Computed values

r2SCAN meta-GGA predicts that L12 NbRu₃ (Pm3̄m, no. 221) (-1.2% uniaxial strain along [110]) has an average volume per atom of 14.5 Å^3/atom.

SevenNet-0 (machine-learned potential) predicts that Co3Al4 (I4/mmm) (+1.5% biaxial strain in the (001) plane, other dimensions held) has a strain energy per atom of 4.183 meV atom⁻¹ and an average in-plane stress (tensile positive) of 3.542 GPa.